DFT results

r2SCAN gives an O atom (bonded to 1 In and 2 Ga; to 3 Ga without the defect; 3.50 Å from the defect) at interstitial H (charge +1; as a hydroxyl; nearest metals Ga at 2.4 Å, Ga at 2.6 Å, In at 2.6 Å, Zn at 2.8 Å and In at 3.3 Å) in amorphous In-Ga-Zn oxide (In:Ga:Zn = 1:4:1) (remark: not checked against measurements; a learned potential made the glass; includes a lasting rearrangement of the glass; without the cell's charged background, about 0.2 eV higher per unit of positive charge; with the core hole its sign may differ) an initial-state ΔBE(O 1s) vs. the O mean in the defect-free film of -0.40 eV and an initial-state oxygen 1s core-electron binding energy minus that of the same atom without the defect of 0.11 eV.

r2SCAN gives an O atom (bonded to 1 In, 1 Ga and 2 Zn; 3.69 Å from the defect) at an O vacancy (charge 0; the missing O was bonded to 3 Ga; nearest metals Ga at 1.6 Å, Ga at 2.5 Å, Zn at 2.6 Å, Ga at 2.6 Å and Ga at 3.3 Å) in amorphous multicomponent oxide with In, Ga and Zn cations in a mole ratio of 1:3:2 (remark: not checked against measurements; a learned potential made the glass; with the core hole its sign may differ) an initial-state ΔBE(O 1s) vs. the O mean in the defect-free film of 0.15 eV and an initial-state oxygen 1s core-electron binding energy minus that of the same atom without the defect of -0.14 eV.

r2SCAN gives an O atom (bonded to 3 Ga; 3.12 Å from the defect) at an O vacancy with one H 3.4 Å away (charge +1; as H on metal; the missing O was bonded to 1 In and 3 Ga; the metals nearest to the vacant site are Ga at 1.8 Å, Ga at 2.0 Å, Ga at 2.2 Å, In at 2.7 Å and Ga at 3.3 Å) in non-crystalline In-Ga oxide of metal composition In:Ga = 1:2 (remark: not checked against measurements; a learned potential made the glass; without the cell's charged background, about 0.2 eV higher per unit of positive charge; with the core hole its sign may differ) an initial-state ΔBE(O 1s) vs. the O mean in the defect-free film of 0.17 eV and an initial-state oxygen 1s core-electron binding energy minus that of the same atom without the defect of 0.43 eV.

r2SCAN gives an O atom (bonded to 3 In; 3.37 Å from the defect) at interstitial H (charge -1; as H on metal; nearest metals Zn at 1.6 Å, In at 1.9 Å, In at 2.3 Å, Zn at 3.0 Å and Zn at 3.5 Å) in amorphous multicomponent oxide with In, Ga and Zn cations in a mole ratio of 3:1:1 (remark: not checked against measurements; a learned potential made the glass; usually not the lowest form at this charge; without the cell's charged background, about 0.2 eV higher per unit of positive charge; with the core hole its sign may differ) an initial-state ΔBE(O 1s) vs. the O mean in the defect-free film of -0.59 eV and an initial-state oxygen 1s core-electron binding energy minus that of the same atom without the defect of -0.01 eV.